DFT results

* SrCu$_3$Ag$_2$ in #191: r²SCAN n(Cu 3d) per atom summed over filled states 9.8, centre of gravity of the occupied Cu 3d states with respect to the Fermi energy -2.75 eV, n(Ag 4d) per atom summed over filled states 9.9, centre of gravity of the occupied Ag 4d states with respect to the Fermi energy -5.44 eV